First-principles data

Compound, Space group, Method, Result
Cs2Bi2MnS5, Pnma, r²SCAN+rVV10, electric field gradient Vzz at Mn 1.58 ×10²¹ V/m²; EFG asymmetry parameter η at the Mn site 0.08; modulus of the manganese nuclear quadrupole coupling e²Qq/h 12.6 MHz; maximum manganese nuclear quadrupole resonance (NQR) frequency 3.77 MHz
Eu2Pt3Si5, "Ibam, orthorhombic", DFT-r2SCAN, real permittivity ε′ at 633 nm -0.16; imaginary dielectric function ε2(633 nm) 13
Sc3Pd4Cu, R-3m, DFT-r2SCAN, electric field gradient Vzz at Cu -0.17 ×10²¹ V/m²; EFG asymmetry parameter η at the Cu site 0.00; modulus of the copper nuclear quadrupole coupling e²Qq/h 0.904 MHz; maximum copper nuclear quadrupole resonance (NQR) frequency 0.452 MHz
BeSe (beryllium selenide), "P4_2/mnm, tetragonal", DFT-r2SCAN, average Bader charge of Be 1.64 e; average Bader charge of Se -1.64 e